YbAl2 (Fd-3m): calculated and measured properties

Bulk modulus. Calculations give 71 GPa with DFT (r2SCAN). Measurements give 46.7 GPa (290 K) and 47.5 GPa (approximate, from reported compressibility).

Density. Calculations give 6.29 g/cm³ with DFT (r2SCAN). Measurements give 6.168 g/cm³ (X-ray density).

Band gap. Calculations give 0.00 eV with DFT (r2SCAN). Measurements give 0 eV (a metal, no gap).